Simulation summary

| Crystal | Space group | Method | Electron density-of-states effective mass [m_e] | Effective density of states for electrons at T = 300 K [cm⁻³] | Energy separation to the next conduction band [eV] | Valence-band hole effective mass [m_e] | Hole DOS effective mass [m_e] | Nv at 300 K [cm⁻³] |
|---|---|---|---|---|---|---|---|---|
| monoclinic LaTa3O9 | P21/m | r2SCAN | 1.1 | 2.7e+19 | 0.20 | 4.9 | 12 | 1e+21 |